Calculated properties

Within r²SCAN on r²SCAN+rVV10 geometries, a surface Al atom (bonded to 9 Al, and to C of the adsorbate; 0.3 Å above the adsorbate-free surface's top heavy atom) beside intact adsorbed hexafluorobutadiene on uncovered (111) face of aluminum (surface concentration Γ = 0.91 nm⁻²) (remark: at best metastable, as a reacted form is lower) is found to have a ground-state Bader charge of Al of 0.75 e and a Bader charge on core-ionised Al, counting the hole's positive charge of -0.60 e. Os solute in trimolybdenum silicide in Pm-3n (element-rich limits at μi = μi(pure element) or where a vacancy formation energy reaches zero, other compounds neglected) was studied in PBEsol on r²SCAN geometries (remark: not checked against measurements; a lower, disordered structure isn't counted; this route is in doubt), where its equilibrium activation energy for diffusion by the interstitial mechanism, relative to its most stable site (Mo-rich limit) equals 7.71 eV and its equilibrium activation energy for diffusion by the interstitial mechanism, relative to its most stable site (Si-rich limit) equals 7.79 eV. The band of the O-H stretch of weakly hydrogen-bonded OH bonded to Si and Zn (one mode per cell) at the reacting site before the step Zn-O-H* + Hf(NMe2)4 → Zn-O-Hf(NMe2)3* + HNMe2 (earlier: ZnMe2 binds at O-H and loses Me as CH4, then H2O replaces the grafted group's Me with OH, releasing CH4) on α-cristobalite SiO2(101) with 4.9 single silanols per nm² (1.6 nm² cell) was studied in r²SCAN+rVV10 (remark: not checked against measurements), where its IR band intensity per simulation cell (electric field along the surface normal) equals 1.1 km/mol. The complex formed by Si on the Hf site and F on the O site in m-hafnia (charge 0, spin 1/2, on the O site with 3 Hf at a mean 2.08 Å, about C1 symmetry, nucleus: O with 1 Si at 1.72 Å and 2 Hf at 2.12 to 2.13 Å, 1.72 Å from the atom with the most spin) was studied in DFT-HSE06, where its isotropic part of the ¹⁷O hyperfine tensor equals -34.5 MHz, its anisotropic ¹⁷O hyperfine coupling constant b (A∥ = a + 2b) equals -8.14 MHz, its spin density integrated over the atom's Voronoi cell equals 0.049 electrons, its PAW-sphere s spin population of the atom equals 0.004 electrons and its atomic p spin population ρp (PAW sphere) equals 0.036 electrons. A Ga atom (neighbours O at 1.83, 1.83, 1.85 and 1.95 Å; nearest metal Ga at 2.95 Å; 2.27 Å from the defect) at interstitial H (charge +1; as a hydroxyl; nearest metals Ga at 2.3 Å, Zn at 2.4 Å, Zn at 2.5 Å, Zn at 2.7 Å and Ga at 2.9 Å) in amorphous In-Ga-Zn oxide (In:Ga:Zn = 1:3:2) was studied in HSE06 on r²SCAN geometries (remark: such values missed their lab check; a learned potential made the glass; includes a lasting rearrangement of the glass), where its NQCC C_Q for Ga-71 equals 27.0 MHz and its EFG tensor asymmetry equals 0.48. HCOOH adsorbed at a hydroxylated wurtzite ZnO(0001) surface bearing 5.6 OH in bridging sites per nm² (coverage 0.92 per nm², reacted: split into OH (on Zn) and CHO (on O and Zn), 1 C-O bond opened) was studied in ωB97M-V//r²SCAN+rVV10 (remark: not checked against measurements; the slab has an unscreened polarization field; other products may be lower), where its energy change on reactive adsorption of the gas-phase molecule (negative if exothermic) equals -2.10 eV. Within r²SCAN+rVV10, Sn_3 supported on Si(100)(2×1)-H, two H per dimer (one on each dimer atom) (most stable structure located, not reacted with the substrate) (remark: this method missed its lab check; the intact adatom is only metastable; rests on an intact structure that is metastable against reacting with the surface; the heaped form may be barely stable, or a saddle) is found to have an energy gain per atom on clustering of isolated adatoms (positive if clustering is favourable) of 1.10 eV and a single-atom removal energy, referenced to an isolated adatom on the surface of 1.51 eV. Within DFT-PBEsol, Ta substituting for Si at the (112)[1-10] symmetric tilt grain boundary in C11b MoSi2 (1.22 solute atoms per nm²) (remark: not checked against measurements) is found to have an E_seg (best site, relative to the matching site in bulk MoSi₂, negative if bound) of -2.27 eV. Zr at an Ti site in a-Ti₄₂Si₈N₅₀ (averaged over sites) was studied in DFT-r2SCAN (remark: not checked against measurements; a learned potential made the glass; sites were chosen for an easy hop of the host's atom), where its binding energy with an adjacent titanium vacancy, positive when binding is favorable equals 0.01 eV and its Em (hop into adjacent Ti vacancy) equals 0.80 eV. the aqueous oxidation of the In-P bond of In(OH)2(H2O)-PH2 (a cluster model of InP) by H2O2 (6 further explicit waters, etchant at 1 mol/L, multistep oxidation) was studied in LC-ωPBE-D3(BJ)/SMD//B3LYP-D4 (remark: this method missed its lab check; the metal has fewer neighbors than in many solids, so may react far more easily than its film; the metal may hold too few waters; ωB97M-V's barriers on metals are below measured ones), where its largest free energy barrier at 25 °C measured from the reactants or any preceding minimum equals 149.1 kJ mol⁻¹ and its log10 of the Eyring rate constant per bond (s⁻¹) at 25 °C and 1 M etchant equals -13.3. the gas-phase NiCl₂ + Zn(C₂H₅)₂ ligand-exchange product complex before dissociation into Ni(C₂H₅)Cl and Zn(C₂H₅)Cl (S = 1) was studied in PBE0-D3(BJ)//ωB97X-D3(BJ) (remark: not checked against measurements), where its ΔH(298 K) relative to separated reactants equals -139.3 kJ mol⁻¹. an extra Co atom in amorphous Hf2Si2O5N2 (charge -1, mean over cells' lowest sites) was studied in DFT-r2SCAN (remark: a learned potential made the glass), where its Co Bader charge equals -0.06 e and its net spin moment equals 1 μB.